## H3 Na1 Zn1 (C2/c, No. 15)
r²SCAN results
energy of formation: -0.15 eV per atom

## K1 O12 Sb5 Zn1 (R3̄m, No. 166)
r²SCAN results
energy of formation: -1.32 eV per atom

## Sr2MnO4 (I4/mmm)
r2SCAN+U results
energy of formation: -2.74 eV per atom

## S4 Sn1 Sr2 (Ama2, No. 40)
PBE results
energy of formation: -1.41 eV per atom

## O'3-sodium nickelate
r2SCAN+rVV10 results
energy of formation: -1.45 eV per atom

## B2 Gd1 Rh3 (P6/mmm, No. 191)
r²SCAN results
energy of formation: -0.75 eV per atom

## CrFeB8 (P21/c)
PBE results
energy of formation: -0.22 eV per atom

## Gd2 Na1 O4 Rb1 (Cmcm, No. 63)
PBE results
energy of formation: -2.54 eV per atom

## Cs1 Pb1 Pt3 (Cmcm, No. 63)
r²SCAN results
energy of formation: -0.18 eV per atom

## Sr1 Te2 Th1 (R3̄m, No. 166)
r2SCAN+rVV10 results
energy of formation: -1.52 eV per atom

## BeGa3SbTe4 (P1)
r²SCAN results
energy of formation: -0.38 eV per atom

## tribasic sodium phosphate (Na₃PO₄) (I4̄2m, No. 121)
r²SCAN results
energy of formation: -2.33 eV per atom
observed: Na3PO4 (P-421c): formation enthalpy = -1997.9 kJ/mol